Pt3Al (P4/mbm), Li substitutional on Al, on 1 of 8 sublattice sites / PBEsol (remark: doubtful) / energy of substitution: 1.44 eV
Sc6AsS5 (C2/m) / BEEF-vdW / density of states N(E) averaged over approximately E_F ± 0.4 eV: 0.525 states/eV per atom
W6Co3NiAl6 (P-6) / HSE06 (remark: doubtful: it includes the strain energy of another functional's geometry) / heat of formation: 0.21 eV/atom
vacancy-ordered double perovskite Rb2ZrCl6, neutral Zr vacancy, supercell size: 36 atoms / PBEsol (remark: doubtful: the cell isn't fully relaxed) / cell spin magnetic moment: 4 Bohr magnetons / largest local magnetic moment (spin contribution): 0.598 Bohr magnetons
ScTaAl4 (F-43m), neutral Sc-on-Al antisite, 24-atom cell, from the pure elements / HSE06 (remark: doubtful: it includes the strain energy of another functional's geometry) / formation energy E_f: 1.45 eV
Cu6BiO8 (Fm-3m), neutral interstitial C atom, supercell size: 30 atoms / HSE06 / density of states N(E) averaged over approximately E_F ± 0.4 eV: 0.335 states/eV per atom
K3AlO3 (C2/m), neutral K vacancy (site 2 of 3), supercell size: 28 atoms / r2SCAN+rVV10 / cell spin magnetic moment: 1 Bohr magnetons / largest local magnetic moment (spin contribution): 0.175 Bohr magnetons
Mo2Ru4CuAl (R-3m) / r²SCAN / unit cell dimension a: 4.279 Å / cell length c: 20.97 Å / density ρ: 10.29 g cm⁻³ / average nearest-neighbor distance: 2.592 Å / shortest interatomic distance: 2.572 Å
LiAl2In3S4Se4 (P-4) / MS2 (remark: doubtful: it includes the strain energy of another functional's geometry) / heat of formation: -0.88 eV/atom
BaZrF6 (Cmme), (110) face, 6.3-Å-thick slab / r²SCAN / CBM depth below vacuum: 1.48 eV
LaInAl (P-6m2), (11-20) surface, 9.5 Å film / AM05 / workfunction: 3.51 eV
Ni2Zn3Ge (Fd-3m), Pt substitutional on Ni, on 1 of 8 sublattice sites / PBEsol / energy of substitution: -0.11 eV
TaNbCrRu, (110) film, about 11 Å thick, with V for the outermost Cr / r²SCAN / calculated bandgap: 0.00 eV
Y2Pd6P3 (P31m), As substitutional on P, on 1 of 9 sublattice sites / r2SCAN+D3(BJ)-ATM / energy of substitution: 0.48 eV
Zr4Zn2S (C2/m), (100) face, 13.3-Å-thick slab / PBEsol / workfunction: 3.70 eV
ordered Si0.5Ge0.125Sn0.375 (P3m1), neutral Ge vacancy, supercell size: 32 atoms / r²SCAN / mean radial displacement of the defect's first coordination shell (positive outward): -0.275 Å / max. displacement of host atoms: 0.291 Å
TaW3S2Se6 (P-6m2), Sb substituting for Se (site 2 of 3), 4.17% Sb / rVV10 / density of states N(E) averaged over approximately E_F ± 0.4 eV: 0.318 states/eV per atom
Mg2ZrRh (F-43m), Sn substituting for Mg (next to 4 Mg and 4 Zr), 1 in 16 / vdW-DF2 (remark: doubtful: it includes the strain energy of another functional's geometry) / energy of substitution: -0.08 eV
Ti3Nb2C2N3 (I4/mmm) / HSE12s / density of states N(E) averaged over approximately E_F ± 0.2 eV: 0.324 states/eV per atom
Pd5SnTe2, neutral Pd antisite on the Sn site in a sheet, supercell size: 32 atoms / r2SCAN+D3(BJ) / workfunction: 4.56 eV
ordered Sn0.25Si0.25Ge0.5 (P-4m2), P substitutional on Ge (next to 4 Si), on 1 of 16 sublattice sites / PBEsol (remark: doubtful) / energy of substitution: 0.16 eV
Sc2Co3Al, (10-10)-oriented film, slab thickness of about 9 Å, surface indexed in the ordered cell / PBEsol / total magnetic moment per atom: 0.08 μB per atom
PtCu6 (R-3), (10-11) face, 12.9-Å-thick slab / HSE06 / calculated bandgap: 0.00 eV
Li2ThTl2S4 (C2/m), Cl substitutional on S (next to 1 Li), on 1 of 16 sublattice sites / MACE-MPA-0 (machine-learned potential) / energy of substitution: -0.68 eV